Computed values

At the r²SCAN level, tetragonal Ca3Rh2Cu (#123) shows a bulk modulus of 61 GPa.